DFT results

Formula  Space group  System  Theory  Adsorption energy of N by RPBE [eV]
Y5P4Se  No. 71  (010) surface  RPBE  0.61
La2Rh2Au  No. 127  (201) surface  RPBE  0.14
SrCoSi  No. 129  (001) surface  RPBE  -1.26
Sc3Ge7  No. 65  (010) surface  RPBE  -0.36
Sc3V2Si3  P63/mcm  (10-10) surface  RPBE  -2.56
Pu3InN  No. 221  (111) surface  RPBE  -1.26
Sc3Si  No. 221  (100) surface  RPBE  -3.39
TlDy6S4  No. 12  (131) surface  RPBE  -2.24